compound  space group  case  theory  remark  result  expt.
rhombohedral AuCu31O48  #146  -  r2SCAN+U  -  total magnetic moment per atom 0.00 μB/atom  -
Ti2Cu2GeSi  I4mm  (114) surface  r²SCAN  -  surface energy γ 1.94 J/m^2  -
montroseite HO2V  -  -  r²SCAN  -  formation enthalpy -2.07 eV/atom  -
Sc2MnAl3  P63/mmc  -  r²SCAN  -  calculated band gap Eg 0.00 eV  -
monoclinic AlCoO3  #12  (20-1)-oriented surface, ISPIN = 1  r²SCAN  -  surface energy γ 1.06 J/m^2  -
trigonal Eu2KLa3  #164  -  r2SCAN+rVV10  -  formation enthalpy 0.06 eV/atom  -
cubic CGa2NiW3  #227  -  r²SCAN  -  V/N 12.7 Å³/atom  -
tetragonal La3Sb2Sr  #129  -  r2SCAN+rVV10  -  density 6.18 g cm⁻³; energy relative to competing phases 14 meV atom⁻¹; cohesion energy 4.45 eV/atom; total density of states (TDOS) at EF 0.82 per eV per atom  -
tetragonal ordered CdTe0.5Se0.5  #122  elements: metals  HSE  -  E_form of the lowest-energy stoichiometric antisite pair 3.99 eV  -
rhombohedral Ba4IrO6  #167  -  a learned potential, on slabs that it relaxed and DFT didn't  -  area-weighted surface energy of the Wulff shape (MLIP-relaxed slabs, no DFT relaxation) 0.94 J/m^2; area fraction of the dominant facet family in the Wulff shape (MLIP-relaxed slabs, no DFT relaxation) 44 %; flatness of the equilibrium crystal shape from slabs relaxed with a machine-learning potential rather than DFT 1; elongation of the equilibrium crystal shape from slabs relaxed with a machine-learned potential rather than DFT 1.36; Wulff particle sphericity Ψ (surface slabs relaxed by a machine-learning force field, not DFT) 0.93  -
Cr2(TeO3)3  P63/m  -  r²SCAN  -  modulus of rigidity 22 GPa; Young's modulus 58 GPa  -
triclinic IO7SeTl  #2  -  r2SCAN+rVV10  -  density 5.46 g cm⁻³; energy relative to competing phases 25 meV atom⁻¹; cohesion energy 3.23 eV/atom  -
Ag2BeSiSe4  I-4  (110) surface  r²SCAN  -  surface energy γ 0.53 J/m^2  -
monoclinic Ba20Ca20Mg19P38Si3  #8  -  LAK  -  formation enthalpy -1.15 eV/atom  -
tetragonal BeMg2Te4Zn  #82  (001)-oriented surface  r²SCAN  -  surface energy γ 0.51 J/m^2  -
monoclinic CdHg2Se3  #9  -  r2SCAN+rVV10  -  formation enthalpy -0.39 eV/atom  -
tetragonal B2CoGeMn4  #140  -  revTPSS  -  formation enthalpy -0.36 eV/atom  -
Sr2IrO5  R3  -  r²SCAN  the magnetic order is undecided  largest atomic magnetic moment 1.10 μB; saturation magnetization 0.00 T  -
NdAg9Au17  Imm2  -  r²SCAN  -  bulk modulus B 126 GPa  -
monoclinic GaMo6N2Ni3  #4  -  r²SCAN  -  formation enthalpy -0.28 eV/atom  -
triclinic NH4C4H4(CH2O2N)  #2  (001)-oriented surface  r2SCAN+rVV10  -  surface energy γ 0.07 J/m^2  -
orthorhombic Al3CoNb2  #53  -  r²SCAN  -  density 6.08 g cm⁻³; energy relative to competing phases -26 meV atom⁻¹; cohesion energy 5.21 eV/atom; total density of states (TDOS) at EF 0.46 per eV per atom  -
Co19Si8B4  C2  (021) surface  r²SCAN  -  surface energy γ 2.38 J/m^2  -
rhombohedral GeSe  -  -  HSE  -  calculated band gap Eg 0.62 eV  GeSe (orthorhombic, Pnma): band gap = 1.1 eV (indirect)
orthorhombic C4NbTa2V  #59  -  r²SCAN  -  V/N 10.7 Å³/atom  -
monoclinic Au12C25V36  #12  (001)-oriented surface  r²SCAN  -  adsorption energy of intact H2O (r²SCAN) -0.25 eV  -
monoclinic PtS6Ta2  #9  -  r2SCAN+rVV10  -  energy barrier for interlayer sliding 0.68 meV Å⁻²; sliding energy barrier (higher value if there are two interlayer gaps) 0.68 meV Å⁻²  -
orthorhombic AlLa2O6Y  #36  (110)-oriented surface  band alignment in G0W0 (on r2SCAN's bands)  -  G₀W₀ ionization energy (IE) of the lowest-energy facet 5.97 eV; one-shot GW electron affinity at the most stable facet -0.56 eV  -
tetragonal BeHgO4Si  #82  (112)-oriented surface  r²SCAN  -  surface energy γ 0.95 J/m^2  -
rhombohedral Co16ScSi15  #146  -  r²SCAN  -  bulk modulus B 229 GPa  -
PbCdTeO6  C2  -  HSE  -  calculated direct band gap 1.24 eV  -
orthorhombic Al12BaCd4S12Se8Te  #42  -  r²SCAN  -  formation enthalpy -1.11 eV/atom  -